According to PBEsol on r2SCAN+rVV10 geometries, a polar o-phase (Pca21) HfO2 (100) film with 6 layers of metal ions and vacuum on both sides (polar axis c, 1×2 cell, bare, doped with 1 La for Hf and 1 interstitial H per 51 Å² cell, dopants in the outermost cation layer) (remark: not checked against measurements; the doped film is only metastable) has a dopant formation energy with H2O and hexagonal La2O3 as sources and monoclinic HfO2 as sink of -2.009 eV per La and a vacuum-level offset of the doped film minus that of the undoped film (dopant-side face relative to the opposite face) of -1.08 eV.